Computed values

At the r²SCAN level, a Sb atom occupying a Si lattice site (Sb<sub>Si</sub>) in Al<sub>2</sub>GeSiO<sub>7</sub> (#8) (1 in 4) shows an energy of substitution of 7.39 eV.
At the PBE0@PBE level, the (010) surface of monoclinic HfO2 (P21/c) (10.4 Å film) shows a CBM depth below vacuum of 1.24 eV. Experiment gives HfO2 (phase not stated) an electron affinity of 2.5 eV.
At the GGA-PBEsol level, Mn<sub>2</sub>PAs (#26) shows a length of lattice vector a of 3.249 Å, a cell length b of 5.906 Å, a cell length c of 5.278 Å, a ρ<sub>calc</sub> of 7.076 g cm⁻³, a ⟨d<sub>NN</sub>⟩ of 2.284 Å and a smallest interatomic separation of 2.242 Å.
At the SevenNet-0 (machine-learned potential) level, Hf2Si (I4/mcm) shows a formation energy of -0.74 eV atom⁻¹. In the lab, it shows a formation enthalpy of -190 kJ/mol (298 K).
According to MACE-MPA-0 (machine-learned potential), a B atom occupying a C lattice site (B<sub>C</sub>) (site 4 of 4) in Si<sub>8</sub>C<sub>5</sub>Ge<sub>3</sub> (#81) (1 in 10) has an energy of substitution of -0.13 eV.
According to GGA-PBE, a Ni<sub>2</sub>Ge<sub>3</sub>(10-10) slab (#164) (10.5 Å film) has a vacuum work function of 4.52 eV.
At the r2SCAN+rVV10 level, V<sub>3</sub>Co<sub>2</sub>NiSi<sub>3</sub> (#156) shows a near-Fermi-level density of states (DOS, window half-width ≈ 0.4 eV) of 0.404 states/eV per atom, a spin polarization P close to the Fermi level of 45.58 % and a maximum site-projected spin moment of 0.829 μ_B.
According to revTPSS, MgZnTe<sub>2</sub> (#156) has a calculated bandgap of 1.55 eV.